Calculated properties

According to RPBE ΔSCF on r2SCAN+rVV10 geometries, a surface Cu atom (bonded to 9 Cu, and to W of the adsorbate; 0.1 Å below the adsorbate-free surface's top heavy atom) beside reacted WO2Cl2 (split into ClO2W (on Cu) and Cl (on Cu)) on bare Cu(111) surface (coverage 1.14 per nm²) (remark: its lab check passed, but had no case like this; other products may be lower) has a core-level Cu 2p3/2 binding energy (from the Fermi level, calibrated to one measured line) of 933.10 eV and a core-level Cu 2p3/2 binding-energy shift (relative to the substrate's own line) of 0.29 eV.